bare (111)-oriented Rh, band of the antisymmetric In-C stretch of CH3 bonded to In (one mode per cell) at the reacting site after the step InMe3 → InMe2* + Me*, 1.0 nm² surface cell
functional: DFT-PBEsol
remark: not checked against measurements; the product may have lower forms
out-of-plane IR intensity per cell: 1.6 km/mol

Ni₂Al₃ in P3̄m1, substitutional Ru impurity at the Ni site
functional: DFT-r2SCAN
remark: not checked against measurements
solution energy of Ru relative to bulk Ru and bulk Ni: 0.50 eV

clean monoclinic ZrO₂(001) surface, etch step *OH + *OH → *O + H2O(g) (H2O forming from OH and a neighbouring OH; once the site has reacted with 2 HF), cell area 1.07 nm²
functional: r²SCAN+rVV10
remark: not checked against measurements; the initial surface may have a lower form; the surface is metastable, as it has a lower form
reaction energy to separated products: 2.32 eV
E(adsorbed products) − E(reactants), before desorption: 1.00 eV

AlI₃(ads) → AlI₂(ads) + I(ads) on θ-CuAl₂(001) (Al termination, Cl precoverage 8.2 nm⁻²), supercell area of 1.46 nm²
functional: optB88-vdW//rev-vdW-DF2
remark: the same calculation in rev-vdW-DF2 missed its lab check on clean surfaces' barriers; the surface itself rearranges; the layer rearranges into a higher form than its reference, and a lower one may exist
activation barrier relative to the adsorbed reactant: 0.98 eV

Si(001)-(2×1) with SB steps having rebonded edges and H passivation away from the reaction site, reaction Cl* + H* → HCl(g) (recombinative desorption) at two neighbouring rebonded atoms at a step's foot (Si-Cl and Ge-H), 4.73 nm² supercell
functional: r²SCAN+rVV10
change in zero-point energy on reaction to the separated products: -0.07 eV

clean (110) facet of GaP, etch step *GaF2 + F2(g) → *GaF2-F + F (on 1 P), where F is shared with Ga (F2 splitting its F-F bond; once the site has reacted with 2 F2), cell area 1.25 nm²
functional: RPBE//r²SCAN+rVV10
remark: not checked against measurements; a barrierless path may exist; a higher saddle may lie on the way; a lower path may exist; a surface atom is also pulled from its site; the molecule first splits at other atoms; the saddle covers only a later part of the step
activation barrier with respect to the path's initial configuration: 0.59 eV
ΔE‡ measured from the separated reactants: -5.26 eV

polar orthorhombic (Pca21) ZrO2 with Sc on 12.5% of the cation sites and W on 6.25% of the cation sites, stress-free, one quasi-random Zr26Sc4W2O64 cell, uniform polarization reversal with oxygen crossing the cation planes, through Pbcm
functional: DFT-PBEsol
remark: the same calculation in r2SCAN+rVV10 missed its lab check; real films switch at far lower fields
ideal coercive field from the steepest point of the switching energy profile, forward: 15.4 MV/cm
intrinsic coercive field from the maximum slope of the switching path, backward: 15.7 MV/cm

otherwise H-passivated C(111) diamond surface, reaction B(CH3)3(g) → B(CH3)2* + CH3* (dissociative adsorption) at two neighbouring top atoms (bare C and bare C), 0.88 nm² supercell
functional: RPBE//r²SCAN+rVV10
remark: r2SCAN+rVV10 missed its lab check on barriers; a spin crossing wasn't calculated
activation barrier relative to the adsorbed state: 0.48 eV
energy barrier of the reverse step: 2.00 eV
effective energy barrier (largest climb from any state to any later state on the path): 1.24 eV

a shorted capacitor of tetragonal (P4mm) PbZr0.5Ti0.5O3 (001) between Al(001) electrodes, 16 cation planes thick, ending in (Zr,Ti)O2 below and PbO above, ordered alloy, fcc Al strained to fit the film, abrupt single-domain model, polarized toward the top interface, planes counted from the interface that the polarization points away from
functional: r²SCAN+rVV10
remark: not checked against measurements; an electrode reconstructed
cation–anion polar displacement along the film normal in cation plane 7: 0.39 Å
cation–anion polar displacement along the film normal in cation plane 8: 0.54 Å
cation–anion polar displacement along the film normal in cation plane 9: 0.39 Å
cation–anion polar displacement along the film normal in cation plane 10: 0.54 Å
cation–anion polar displacement along the film normal in cation plane 11: 0.39 Å
cation–anion polar displacement along the film normal in cation plane 12: 0.53 Å

wurtzite zinc oxide in P6₃mc, Na-S pair (Na_Zn–S_O), most stable geometry for each charge state
functional: DFT-HSE06
remark: not checked against measurements
defect level E(+3/+1) − Ev, hydrostatic strain with ΔV/V₀ = -1.5%: 0.770 eV
defect level E(+3/+1) − Ev, hydrostatic strain with ΔV/V₀ = +1.5%: 0.891 eV
Fermi level above EV at which the stable charge state changes between +3 and +1, with -2% biaxial strain in the (001) plane: 0.762 eV
Fermi level above EV at which the stable charge state changes between +3 and +1, with +2% biaxial strain in the (001) plane: 0.906 eV
(+3/+1) charge transition level above the VBM at -1% strain under uniaxial stress along [100], most favorable defect orientation: 0.781 eV
(+3/+1) charge transition level above the VBM at +1% strain under uniaxial stress along [100], most favorable defect orientation: 0.806 eV

an O vacancy with added 2 H near the interface of amorphous ZrO2 on amorphous Al2O3, 0.1 Å into the amorphous Al2O3 from interface 1
functional: DFT-r2SCAN
remark: one site in one model; the defect moves or rebonds away from this site; a lower structure may be missing; a nearby site is lower; a lower state of another sort isn't counted; not checked against measurements
binding energy of 2 H relative to free atoms (positive = bound), in charge state +2 before and after: 3.21 eV

amorphous In-Ga-Zn-O (In:Ga:Zn = 1:4:1), Ga atom (bonded to 4 O; 3.25 Å from the defect) at an O vacancy holding one H (charge -1; as H on metal; the missing O was bonded to 1 In and 2 Ga; nearest metals In at 1.7 Å, Ga at 1.9 Å, Ga at 1.9 Å, Ga at 3.2 Å and Ga at 3.6 Å)
functional: DFT-r2SCAN
remark: not checked against measurements; a learned potential made the glass; metals trap two of the electrons, and in HSE06 such forms are almost never as stable as charge +1; without the cell's charged background, about 0.2 eV higher per unit of positive charge; with the core hole its sign may differ
initial-state Ga 1s binding energy relative to the average for gallium in the defect-free film: 0.33 eV
ΔEB(Ga 1s, initial state) with respect to the same site in the defect-free cell: 0.17 eV

amorphous In-Ga-Zn-O (In:Ga:Zn = 3:2:1), O atom (bonded to 2 Ga and 1 Zn; 3.22 Å from the defect) at an O vacancy (charge 0; the missing O was bonded to 1 In, 1 Ga and 1 Zn; nearest metals Zn at 1.5 Å, Ga at 1.7 Å, In at 2.5 Å, In at 3.1 Å and Ga at 3.4 Å)
functional: DFT-r2SCAN
remark: not checked against measurements; a learned potential made the glass; with the core hole its sign may differ
initial-state O 1s binding energy relative to the average for oxygen in the defect-free film: -0.05 eV
ΔEB(O 1s, initial state) with respect to the same site in the defect-free cell: -0.18 eV

metathesis reaction SiHCl(CH₃)₂ + SiH₄ → SiH₂ClCH₃ + SiH₃CH₃ in the gas phase
functional: transition-state theory with Eckart tunneling on PW6B95-D3(BJ)//ωB97X-D3(BJ)
remark: not checked against measurements
log10 k at 100 °C (high-pressure limit, k in cm³ molecule⁻¹ s⁻¹): -50.9
log10 k at 200 °C (high-pressure limit, k in cm³ molecule⁻¹ s⁻¹): -43.1
log10 k at 300 °C (high-pressure limit, k in cm³ molecule⁻¹ s⁻¹): -38.0
log10 k at 400 °C (high-pressure limit, k in cm³ molecule⁻¹ s⁻¹): -34.4

a single Ag adatom at an A step (with a square microfacet) of Pt(111)
functional: transition-state theory on PBEsol
remark: the same calculation in r2SCAN+rVV10 missed its lab check on barriers
k_edge per path for hopping along the step foot (T = 25 °C): 370000 s⁻¹
k_edge per path for hopping along the step foot (T = 100 °C): 9.3e+06 s⁻¹
k_edge per path for hopping along the step foot (T = 250 °C): 3.7e+08 s⁻¹
k_edge per path for hopping along the step foot (T = 400 °C): 2.8e+09 s⁻¹

amorphous MgSiO₃ network, reaction Si-O + H2 → Si-H + H-O of one molecule with one Si-O bond, one representative site: d(Si–O) = 1.68 Å, attacked Si neighbors 4 O, leaving O neighbors 2 Si + 1 Mg, ∠Si–O–X = 90°, 154° from this bond
functional: r²SCAN+rVV10
remark: this method missed its lab check on reaction energies; a learned potential made the glass; other bonds change too; the search is unsure in glasses with a metal
reaction energy ΔE referenced to the isolated molecule and the bare glass, negative if favorable: 1.60 eV